| compound | symmetry | system | functional | result |
|---|---|---|---|---|
| Rh₂AuIn₄ | No. 166 | - | r²SCAN | reflectance (450 nm) 55 %; reflectance (550 nm) 63 %; reflectance (633 nm) 62 %; reflectance (650 nm) 63 % |
| Tl3AgMn2Cl8 | P-3m1 | - | r2SCAN+U+rVV10 | band centre from the valence band top (filled shells, Mn 3d) -3.02 eV; electrons per atom (filled shells, Cl 3p) 5.6; band centre from the valence band top (filled shells, Cl 3p) -2.62 eV |
| ScAu₂Sn | No. 225 | - | r²SCAN | volume 19.6 Å³ per atom |
| HfZr₂Pd₄Sb₄ | No. 6 | 121Sb Mössbauer spectroscopy | r²SCAN | mean isomer shift against InSb 1.79 mm/s |